Calculated properties

Calculations on gaseous SiH2(OEt)2 (name: diethoxysilane) with binary-encounter-Bethe (BEB) theory on Hartree-Fock orbitals with an ωB97M-V threshold (remark: not checked against measurements) yield a σ_max (total electron-impact ionization) of 16.6 Å² and a position of the maximum in the electron ionisation cross-section of 81 eV.

Calculations on gaseous AlCl2(NEtMe) (name: dichloro(ethylmethylamido)aluminium) with binary-encounter-Bethe (BEB) theory on Hartree-Fock orbitals with an ωB97M-V threshold (remark: not checked against measurements) yield a σ_max (total electron-impact ionization) of 18.6 Å² and a position of the maximum in the electron ionisation cross-section of 73 eV.

Calculations on gaseous BCl(OH)2 (name: chlorodihydroxyborane) with binary-encounter-Bethe (BEB) theory on Hartree-Fock orbitals with an ωB97M-V threshold (remark: not checked against measurements) yield a σ_max (total electron-impact ionization) of 7.66 Å² and a position of the maximum in the electron ionisation cross-section of 86 eV.

With binary-encounter-Bethe (BEB) theory on Hartree-Fock orbitals with an ωB97M-V threshold, we obtain for gaseous Zn(EtCp) (name: (ethylcyclopentadienyl)zinc) (remark: not checked against measurements) a σ_max (total electron-impact ionization) of 18.9 Å² and a position of the maximum in the electron ionisation cross-section of 74 eV.

Calculations on gaseous PO(OH) (name: hydroxooxophosphorus) with binary-encounter-Bethe (BEB) theory on Hartree-Fock orbitals with an ωB97M-V threshold (remark: not checked against measurements) yield a σ_max (total electron-impact ionization) of 5.69 Å² and a position of the maximum in the electron ionisation cross-section of 89 eV.

With binary-encounter-Bethe (BEB) theory on Hartree-Fock orbitals with an ωB97M-V threshold, we obtain for gaseous LiI (name: lithium iodide) (remark: not checked against measurements) a σ_max (total electron-impact ionization) of 9.42 Å² and a position of the maximum in the electron ionisation cross-section of 43 eV.

Calculations on gaseous GeMe (name: methylgermanium) with binary-encounter-Bethe (BEB) theory on Hartree-Fock orbitals with an ωB97M-V threshold (remark: not checked against measurements) yield a σ_max (total electron-impact ionization) of 7.52 Å² and a position of the maximum in the electron ionisation cross-section of 55 eV.

Calculations on gaseous W(CO)(NH3) (name: ammine(carbonyl)tungsten) with binary-encounter-Bethe (BEB) theory on Hartree-Fock orbitals with an ωB97M-V threshold (remark: not checked against measurements; Hartree-Fock's electronic state may differ from DFT's) yield a σ_max (total electron-impact ionization) of 12.4 Å² and a position of the maximum in the electron ionisation cross-section of 66 eV.

Calculations on gaseous In(OH2) (name: aquaindium) with binary-encounter-Bethe (BEB) theory on Hartree-Fock orbitals with an ωB97M-V threshold (remark: not checked against measurements) yield a σ_max (total electron-impact ionization) of 8.08 Å² and a position of the maximum in the electron ionisation cross-section of 57 eV.

Calculations on gaseous TaF (name: tantalum monofluoride) with binary-encounter-Bethe (BEB) theory on Hartree-Fock orbitals with an ωB97M-V threshold (remark: not checked against measurements; its ionization threshold is unsure; Hartree-Fock's electronic state may differ from DFT's) yield a σ_max (total electron-impact ionization) of 6.29 Å² and a position of the maximum in the electron ionisation cross-section of 65 eV.

With binary-encounter-Bethe (BEB) theory on Hartree-Fock orbitals with an ωB97M-V threshold, we obtain for gaseous SbOF (name: fluorooxoantimony) (remark: not checked against measurements) a σ_max (total electron-impact ionization) of 6.11 Å² and a position of the maximum in the electron ionisation cross-section of 86 eV.

Calculations on gaseous SnEtCl (name: chloro(ethyl)tin) with binary-encounter-Bethe (BEB) theory on Hartree-Fock orbitals with an ωB97M-V threshold (remark: not checked against measurements) yield a σ_max (total electron-impact ionization) of 13.1 Å² and a position of the maximum in the electron ionisation cross-section of 64 eV.

With binary-encounter-Bethe (BEB) theory on Hartree-Fock orbitals with an ωB97M-V threshold, we obtain for gaseous BH3 (name: borane) (remark: not checked against measurements) a σ_max (total electron-impact ionization) of 3.24 Å² and a position of the maximum in the electron ionisation cross-section of 66 eV.

With binary-encounter-Bethe (BEB) theory on Hartree-Fock orbitals with an ωB97M-V threshold, we obtain for gaseous MoO2H2 (name: dihydridodioxomolybdenum) (remark: not checked against measurements; Hartree-Fock's electronic state may differ from DFT's) a σ_max (total electron-impact ionization) of 7.11 Å² and a position of the maximum in the electron ionisation cross-section of 91 eV.

Calculations on gaseous ZnEt(NEtMe) (name: ethyl(ethylmethylamido)zinc) with binary-encounter-Bethe (BEB) theory on Hartree-Fock orbitals with an ωB97M-V threshold (remark: not checked against measurements) yield a σ_max (total electron-impact ionization) of 19.0 Å² and a position of the maximum in the electron ionisation cross-section of 76 eV.

Calculations on gaseous In(SH)2 (name: bis(sulfanyl)indium) with binary-encounter-Bethe (BEB) theory on Hartree-Fock orbitals with an ωB97M-V threshold (remark: not checked against measurements) yield a σ_max (total electron-impact ionization) of 12.2 Å² and a position of the maximum in the electron ionisation cross-section of 63 eV.

With binary-encounter-Bethe (BEB) theory on Hartree-Fock orbitals with an ωB97M-V threshold, we obtain for gaseous ZrCl3(NCO) (name: trichloro(isocyanato)zirconium) (remark: not checked against measurements; Hartree-Fock's electronic state may differ from DFT's) a σ_max (total electron-impact ionization) of 16.0 Å² and a position of the maximum in the electron ionisation cross-section of 80 eV.

Calculations on gaseous GeCl2I2 (name: dichlorodiiodogermane) with binary-encounter-Bethe (BEB) theory on Hartree-Fock orbitals with an ωB97M-V threshold (remark: not checked against measurements) yield a σ_max (total electron-impact ionization) of 18.4 Å² and a position of the maximum in the electron ionisation cross-section of 62 eV.

With binary-encounter-Bethe (BEB) theory on Hartree-Fock orbitals with an ωB97M-V threshold, we obtain for gaseous CCl3Br (name: bromotrichloromethane) (remark: not checked against measurements) a σ_max (total electron-impact ionization) of 14.4 Å² and a position of the maximum in the electron ionisation cross-section of 70 eV.

Calculations on gaseous Si(SH)3 (name: tris(sulfanyl)silicon) with binary-encounter-Bethe (BEB) theory on Hartree-Fock orbitals with an ωB97M-V threshold (remark: not checked against measurements) yield a σ_max (total electron-impact ionization) of 15.0 Å² and a position of the maximum in the electron ionisation cross-section of 60 eV.

Calculations on gaseous In(SiMe3)Cl2 (name: dichloro(trimethylsilyl)indium) with binary-encounter-Bethe (BEB) theory on Hartree-Fock orbitals with an ωB97M-V threshold (remark: not checked against measurements) yield a σ_max (total electron-impact ionization) of 21.3 Å² and a position of the maximum in the electron ionisation cross-section of 72 eV.

With binary-encounter-Bethe (BEB) theory on Hartree-Fock orbitals with an ωB97M-V threshold, we obtain for gaseous MoO2Cl2(py) (name: dichlorodioxo(pyridine)molybdenum) (remark: not checked against measurements; Hartree-Fock's electronic state may differ from DFT's) a σ_max (total electron-impact ionization) of 22.9 Å² and a position of the maximum in the electron ionisation cross-section of 82 eV.

Calculations on gaseous InOBr (name: bromooxoindium) with binary-encounter-Bethe (BEB) theory on Hartree-Fock orbitals with an ωB97M-V threshold (remark: not checked against measurements) yield a σ_max (total electron-impact ionization) of 9.59 Å² and a position of the maximum in the electron ionisation cross-section of 75 eV.

Calculations on gaseous ZnH(NEt2) (name: (diethylamido)hydridozinc) with binary-encounter-Bethe (BEB) theory on Hartree-Fock orbitals with an ωB97M-V threshold (remark: not checked against measurements) yield a σ_max (total electron-impact ionization) of 16.1 Å² and a position of the maximum in the electron ionisation cross-section of 78 eV.